DFT results

formula	system	functional	remark	O 1s BE shift (initial state only) vs. mean O BE of the defect-free film [eV]	initial-state O 1s core-level shift (CLS) from the same atom's binding energy in the pristine structure [eV]
amorphous oxide of Ga and Zn in the atomic ratio 5:1	O atom (bonded to 4 Ga; 2.76 Å from the defect) at interstitial H (charge +1; as a hydroxyl; nearest metals Ga at 2.3 Å, Ga at 2.4 Å, Ga at 2.5 Å, Ga at 2.6 Å and Ga at 3.4 Å)	DFT (r2SCAN)	not checked against measurements; a learned potential made the glass; includes a lasting rearrangement of the glass; without the cell's charged background, about 0.2 eV higher per unit of positive charge; with the core hole its sign may differ	0.41	0.45
amorphous oxide of In and Zn in the atomic ratio 1:2	O atom (bonded to 1 In and 4 Zn; 3.98 Å from the defect) at interstitial H (charge -1; as a hydroxyl; nearest metals Zn at 2.2 Å, Zn at 2.5 Å, Zn at 2.6 Å, In at 2.8 Å and In at 2.9 Å)	DFT (r2SCAN)	not checked against measurements; a learned potential made the glass; it may ionize in a larger cell; metals trap two of the electrons, and in HSE06 such forms are almost never as stable as charge +1; without the cell's charged background, about 0.2 eV higher per unit of positive charge; with the core hole its sign may differ	0.05	0.07
amorphous oxide of In and Ga in the atomic ratio 1:2	O atom (bonded to 1 In and 2 Ga; 2.85 Å from the defect) at interstitial H (charge -1; as H on metal; nearest metals Ga at 1.5 Å, Ga at 2.8 Å, Ga at 3.0 Å, Ga at 3.3 Å and In at 3.4 Å)	DFT (r2SCAN)	not checked against measurements; a learned potential made the glass; usually not the lowest form at this charge; without the cell's charged background, about 0.2 eV higher per unit of positive charge; with the core hole its sign may differ	0.08	-0.09
amorphous indium gallium zinc oxide with an atomic ratio of In:Ga:Zn = 2:1:3	O atom (bonded to 1 Ga and 2 Zn; 2.86 Å from the defect) at an O vacancy (charge +2; the missing O was bonded to 1 Ga and 3 Zn; nearest metals Zn at 2.3 Å, Zn at 2.4 Å, Zn at 2.6 Å, Ga at 3.0 Å and Zn at 3.4 Å)	DFT (r2SCAN)	not checked against measurements; a learned potential made the glass; without the cell's charged background, about 0.2 eV higher per unit of positive charge; with the core hole its sign may differ	0.02	0.18